Simulation summary

Task: estimate the r2SCAN result for an O2Si(110) slab (space group No. 82) (12.5 Å slab).
Answer: ionization potential (IP) 8.45 eV
In the lab, O2Si (amorphous) shows an ionisation energy of 9.4 eV.

Task: estimate the LDA result for TiVO4 (space group I-4m2).
Answer: magnetization M 0.16 μ_B/atom

Q: What does PBEsol give for niobium-site zirconium in CHfN2Nb2 (space group No. 164) (12.5% Zr-doped)?
A: The density of states within about 0.4 eV of the Fermi energy is 0.335 states/eV per atom.

Q: What does PBE give for the (110) surface of rock-salt BaS (space group Fm-3m) (20.2 Å film)?
A: The ionization potential (IP) is 3.70 eV.
Measurements on BaS (cubic, Fm-3m) find an ionisation energy of 4.9 eV (298 K, photoelectric threshold).

Q: What does LDA give for a HP3-S2Si(110) slab (5.7 Å slab)?
A: The CBM depth below vacuum is 4.73 eV.

Q: What does PBEsol give for a HfO4Si(110) slab (space group No. 141) (9.3 Å slab)?
A: The calculated direct gap Eg,dir is 4.431 eV.

Q: What does PET-OMat-S (machine-learned potential) give for a neutral silver-on-copper antisite in AgCuO (space group No. 67) (24-atom supercell, elemental reference states)?
A: The E_form is 0.58 eV.

Task: estimate the SevenNet-l3i5 (machine-learned potential) result for iodine-site sulfur in marshite (CuI) (1/16 substitution).
Answer: substitution energy 0.06 eV

Task: estimate the r2SCAN result for B substituting for Sn (next to 1 C) in Sn2CGe (space group Cm) (1 in 18).
Answer: substitution energy 0.29 eV

Task: estimate the PET-MAD-S 1.6 (machine-learned potential) result for CGe3Si2 (space group No. 44).
Answer: Debye characteristic temperature from elastic data 470.7 K

Task: estimate the PBE+D3(BJ) result for ordered Ta0.5Nb0.5S0.5Se1.5 (space group No. 156) (remark: doubtful).
Answer: density of states within about 0.4 eV of the Fermi energy 0.678 states/eV per atom

Task: estimate the PBE result for D03 Ta3W.
Answer: S-wave velocity of the polycrystalline material 2.102 km/s and Debye characteristic temperature from elastic data 270.2 K